DFT results

Within GGA-PBEsol, Cd8ZrTi3O16 (P2) is found to have a strong-absorption onset (α = 10 μm⁻¹) of 2.859 eV, an optical reflectivity at a wavelength of 589 nm of 20.25 %, a refractive index at a wavelength of 589 nm of 2.636, an optical constant k at λ = 589 nm of 0.016, a refractive index at a wavelength of 193 nm of 1.994 and an optical constant k at λ = 193 nm of 1.081.
Within LC-ωPBE, Mg2NH (Fd-3m) is found to have a strong-absorption onset (α = 10 μm⁻¹) of 8.332 eV, an optical reflectivity at a wavelength of 589 nm of 7.989 %, a refractive index at a wavelength of 589 nm of 1.788, an optical constant k at λ = 589 nm of 0.000, a refractive index at a wavelength of 193 nm of 2.026 and an optical constant k at λ = 193 nm of 0.000.
SrCaAg4Ge2S8 (P222) was studied in GW (G0W0 from HSE06), where its strong-absorption onset (α = 10 μm⁻¹) equals 3.484 eV, its optical reflectivity at a wavelength of 589 nm equals 19.41 %, its refractive index at a wavelength of 589 nm equals 2.575, its optical constant k at λ = 589 nm equals 0.011, its refractive index at a wavelength of 193 nm equals 2.569 and its optical constant k at λ = 193 nm equals 1.464.
Ir2BiSbSe2 (P21) was studied in HSEsol, where its strong-absorption onset (α = 10 μm⁻¹) equals 1.934 eV, its optical reflectivity at a wavelength of 589 nm equals 48.58 %, its refractive index at a wavelength of 589 nm equals 5.456, its optical constant k at λ = 589 nm equals 0.874, its refractive index at a wavelength of 193 nm equals 1.725 and its optical constant k at λ = 193 nm equals 2.483.
Cu2TiF6 (P-31m) was studied in r²SCAN, where its strong-absorption onset (α = 10 μm⁻¹) equals 0.939 eV, its optical reflectivity at a wavelength of 589 nm equals 8.708 %, its refractive index at a wavelength of 589 nm equals 0.723, its optical constant k at λ = 589 nm equals 0.446, its refractive index at a wavelength of 193 nm equals 2.025 and its optical constant k at λ = 193 nm equals 0.595.
Within r²SCAN, FeRu3Al12 (Amm2) is found to have a strong-absorption onset (α = 10 μm⁻¹) of 1.136 eV, an optical reflectivity at a wavelength of 589 nm of 44.07 %, a refractive index at a wavelength of 589 nm of 4.392, an optical constant k at λ = 589 nm of 1.528, a refractive index at a wavelength of 193 nm of 1.409 and an optical constant k at λ = 193 nm of 2.621.
Within evGW0@PBEsol, GeSeTe (I212121) is found to have a strong-absorption onset (α = 10 μm⁻¹) of 2.136 eV, an optical reflectivity at a wavelength of 589 nm of 39.89 %, a refractive index at a wavelength of 589 nm of 4.396, an optical constant k at λ = 589 nm of 0.371, a refractive index at a wavelength of 193 nm of 1.857 and an optical constant k at λ = 193 nm of 2.228.
CoAsS (cobalt sulfarsenide) (P213) was studied in HLE17, where its strong-absorption onset (α = 10 μm⁻¹) equals 1.331 eV, its optical reflectivity at a wavelength of 589 nm equals 53.20 %, its refractive index at a wavelength of 589 nm equals 4.497, its optical constant k at λ = 589 nm equals 2.866, its refractive index at a wavelength of 193 nm equals 1.120 and its optical constant k at λ = 193 nm equals 2.013.